Simulation summary

crystal & space group & system & theory & remark & result & experiment \\
\hline
LiBaF3 & Pm-3m & - & r2SCAN, of the electrons alone & - & refractive index 1.582; optical birefringence 0.000 & refractive index = 1.544 (at 632.8 nm) \\
tetragonal PdNa2H4 & I4/mmm, tetragonal & temperature: 600, bands: hse06, doping: 21 & Boltzmann transport at a constant relaxation time (r2SCAN's bands fitted to HSE06's, with spin-orbit coupling) & - & CRTA Seebeck coefficient α at an n-type doping level of 10²¹ cm⁻³ and 600 K -61 uV/K; electron conductivity effective mass at n = 10²¹ cm⁻³ and 600 K 0.51 m₀; n-type Fermi surface complexity factor Nv*K* (10²¹ cm⁻³, 600 K) 2.9; (S²σ)_max for electron doping (CRTA, τ = 10 fs, T = 600 K) 24.8 μW/(cm K²); maximum n-type power factor along the best axis at 600 K (τ = 10 fs) 25.0 μW/(cm K²); best-to-worst-axis S²σ ratio at 600 K, at the electron concentration that maximises the best-axis S²σ 1.0 & - \\
trigonal MoTeSe & P-3m1, trigonal & - & r2SCAN+D4 & or more & highest hole effective mass in any crystal direction 50 m₀ & - \\
trigonal SnTl2As2Se6 & P-3, trigonal & - & HSE06 hybrid DFT & - & calculated minimum direct band gap 1.39 eV & - \\
hexagonal Ru3ULa2 & P6_3/mmc, hexagonal & - & DFT (PBEsol) & - & calculated density 11.29 g/cm^3; DOS at EF 0.44 per eV per atom & - \\
LaPaO4 & R-3m & - & r2SCAN meta-GGA & - & calculated density 8.48 g/cm^3; signed distance to the hull of all other phases (positive above) -139 meV atom⁻¹; cohesive energy (E_coh) 7.60 eV atom⁻¹ & - \\
Bi2Ge2As2Se3 & P-3m1 & - & r2SCAN+D4 & - & volume per atom 26.8 Å^3/atom & - \\
monoclinic scandium carbodiimide & C2/m, monoclinic & - & r2SCAN meta-GGA & - & ion-clamped dielectric constant 4.29; frequency of the lowest-lying optic mode at the zone centre 142 cm⁻¹; maximum phonon frequency ω_max at Γ (with NAC) 2268 cm⁻¹ & - \\